Calculated properties

Task: estimate the DFT (PBEsol) result for orthorhombic RuIr3 (space group Pmmm).
Answer: ΔH_f -0.03 eV/atom

Q: What does HSE06 hybrid DFT give for trigonal AuCu2Sn (space group P3m1) (remark: doubtful: it includes the strain energy of another functional's geometry)?
A: The ΔH_f is 0.20 eV/atom.

Task: estimate the r2SCAN meta-GGA result for cubic Ba2BiO6 (space group Fm-3m).
Answer: ΔH_f -1.33 eV/atom

Task: estimate the optB88-vdW result for tetragonal Cs4TlICl4 (space group I4/m) (remark: doubtful: it includes the strain energy of another functional's geometry).
Answer: ΔH_f -1.94 eV/atom